First-principles data

At the PBE+D3(BJ) level, W4Se5Te3 (Cm) (remark: doubtful: the k-points may have missed a band edge, or a crossing of bands) shows a mean electron mass of 0.45 electron masses.

At the DFT (PBEsol) level, Fe7O8 (R-3m) shows a density of states within about 0.4 eV of the Fermi level of 0.760 states/eV per atom, a spin polarisation near the Fermi level of -16.97 % and a largest spin moment on one atom of 3.584 μB.

At the DFT (PBEsol) level, Ba2ZrTiO6 (Fm-3m) (started as R3m) shows an energy of formation of -3.29 eV per atom.

According to DFT (PBEsol), CrMoC2 (R-3m) has a density of 7.660 g/cm³, a mean distance to the nearest neighbour of 2.082 Å, a lattice constant a of 3.005 Å, a lattice constant c of 14.30 Å and a mean distance from the Cr site to its 6 nearest neighbours of 2.058 Å.